According to ωB97X-D3(BJ), gaseous In(CH3)F2 has a dipole moment of 4.62 D. According to HSE06 hybrid DFT, SrPtSb (P-6m2, No. 187) (geometry optimized at the r²SCAN level) (remark: without dispersion, so weakly bound layers or chains may lie too far apart) has a product ρλ of resistivity and mean free path (constant mean free path, along a) of 13.6 ×10⁻¹⁶ Ω m², a product ρλ of resistivity and mean free path (constant mean free path, along c) of 27.4 ×10⁻¹⁶ Ω m² and a product ρλ of resistivity and mean free path (constant mean free path, from the conductivity's mean over directions) of 16.3 ×10⁻¹⁶ Ω m². According to rev-vdW-DF2, the reaction Rh(acac)3(g) + 9 H2O(g) → Rh(s) + 15 CO(g) + 39/2 H2(g) (acac: acetylacetonate) (remark: this method missed its lab check, putting depositions too far uphill) has an electronic reaction energy of 24.56 eV, a reaction free energy with each gas at 1 bar (200 °C) of 3.90 eV, a reaction free energy with each gas at 1 bar (300 °C) of 0.56 eV and a reaction free energy with each gas at 1 bar (400 °C) of -2.81 eV. At the HSE06 on r2SCAN geometries level, a Ga atom (bonded to 4 O; 3.28 Å from the defect) at interstitial H (charge -1; as a hydroxyl; nearest metals Zn at 2.5 Å, Zn at 2.6 Å, In at 2.7 Å, Ga at 3.0 Å and Zn at 3.0 Å) in amorphous mixed oxide of indium, gallium and zinc in the atomic proportions 1:3:6 (remark: such values missed their lab check; a learned potential made the glass; it may ionize in a larger cell; metals trap two of the electrons, and in HSE06 such forms are almost never as stable as charge +1; includes a lasting rearrangement of the glass) shows a quadrupole coupling C_Q of ⁷¹Ga of 19.9 MHz. According to transition-state theory on ωB97M-V//r2SCAN+rVV10, the reaction O-Hf(C5H5)2Cl* + H2O → O-Hf(C5H5)2(OH)* + HCl (co-reactant's ligand exchange; following O-H* + HfCp2Cl2 → O-Hf(C5H5)2Cl* + HCl; the grafted Hf is bonded to one O of the surface) on hydroxylated (101) surface of α-cristobalite SiO2, 4.9 OH nm⁻², all single silanols (1.63 nm² surface cell) (remark: r2SCAN+rVV10 missed its lab check on barriers; a higher saddle may lie on the way; the products lie above the transition state) has a log10 of the rate of crossing the barrier in s⁻¹ (from the gas at 1 Torr, per free site, 100 °C) of -6.0, a log10 of the rate of crossing the barrier in s⁻¹ (from the gas at 1 Torr, per free site, 200 °C) of -4.4, a log10 of the rate of crossing the barrier in s⁻¹ (from the gas at 1 Torr, per free site, 300 °C) of -3.3, a log10 of the rate of crossing the barrier in s⁻¹ (from the gas at 1 Torr, per free site, 400 °C) of -2.6, a log10 of the rate constant of crossing the barrier in s⁻¹ (from the adsorbed state, 100 °C) of -2.5 and a log10 of the rate constant of crossing the barrier in s⁻¹ (from the adsorbed state, 200 °C) of 0.7. According to binary-encounter-Bethe (BEB) theory on Hartree-Fock orbitals with an ωB97M-V threshold, gaseous POI (name: iodooxophosphorus) (remark: not checked against measurements) has a peak total electron-impact ionization cross section of 9.14 Å² and an electron energy at the peak of the ionization cross section of 65 eV. According to RPBE, Heusler Ni2HfAl (Fm-3m, No. 225) (remark: not checked against measurements) has a Fermi surface area summed over both spins of 31.6 Å⁻², a mean Fermi velocity of 4.18 ×10⁵ m/s and a density of states at the Fermi level of 0.721 states/(eV atom). At the transition-state theory on rev-vdW-DF2//r2SCAN+rVV10 (no better than guessing on published processes) level, the initial uptake of bis(tert-butylimido)bis(dimethylamido)molybdenum after the inhibitor acetic acid (100 Pa; a layer with a one-molecule gap in each cell wherever it stays) on bare Mo(110) vs. amorphous Si3N4 (4.3 nm⁻² NH2, 4.3 nm⁻² NH) (at 10 Pa precursor) (remark: this method missed its lab check on sticking probabilities; first steps on ideal surfaces, not a film's selectivity; one patch of a glass that a learned potential made; the slab has a lower form; this approach missed its lab check on selectivity; uptake on Si3N4 is rough) shows a log10 of the uptake rate on Mo(110) over that on Si3N4 (150 °C) of 2.8.